Calculations on N at the O position in monoclinic HfO₂ [P2₁/c, no. 14] (on the O site with 3 Hf neighbours at a mean 2.08 Å, net spin 1 μB at charge 0 and 0 μB at charge -1, in a metastable form at charge -1) with r²SCAN (remark: one charge is never the lowest (negative U); the host also self-traps holes; from an extrapolated curve; such barriers missed their lab check, and real ones can be far lower) yield a classical thermal barrier for hole capture from the 1D configuration-coordinate model, starting charge state -1 of 0.04 eV.